Simulation summary

| Crystal | Space group | Method | Bulk modulus B0 [GPa] |
|---|---|---|---|
| NaDyPd₆O₈ | No. 200 | r²SCAN | 181 |
| Ba₂VO₄ | No. 139 | r2SCAN+U | 101 |
| V₂Pd₄Au₃ | No. 12 | r²SCAN | 163 |
| V2MoF8 | C2/m | r2SCAN+U | 81 |
| MgMnF₄ | No. 14 | r2SCAN+U | 97 |
| Cu₃Fe₄(PO₄)₆ | No. 2 | r2SCAN+U | 119 |
| Y8P3NS4 | R-3m | r²SCAN | 98 |
| La₂CuFeO₆ | No. 14 | r2SCAN+U | 165 |
| Ba₂YMnS₅ | No. 36 | r2SCAN+rVV10 | 45 |
| Sn2Se3S | Pmn21 | r2SCAN+rVV10 | 33 |
| Ca₃Fe₂TiO₈ | No. 4 | r2SCAN+U | 152 |
| SrMgAgIn₂ | No. 44 | r²SCAN | 46 |
| BaSnTe₂ | No. 14 | r2SCAN+rVV10 | 19 |
| BaFeRuO₆ | No. 149 | r2SCAN+U | 79 |
| HfCoAl₂ | No. 63 | r²SCAN | 148 |
| Nb₃W₂Mo₂ | No. 2 | r²SCAN | 241 |
| Ti₃Mo₂Al | No. 123 | r²SCAN | 151 |
| cubic CsCdCl₃ | - | r2SCAN+rVV10 | 38 |
| Ba₂ZnHfS₅ | No. 36 | r2SCAN+rVV10 | 52 |
| Ca2ZnAs2 | Cmc21 | r²SCAN | 52 |
| Cu₂Al₆O₅(BO₃)₄ | No. 8 | r²SCAN | 134 |
| Cu₁₂Ga₃Si | No. 123 | r²SCAN | 153 |
| La₃CoWO₆S₃ | No. 176 | r²SCAN | 115 |
| La₂NiAs₂ | No. 194 | r²SCAN | 88 |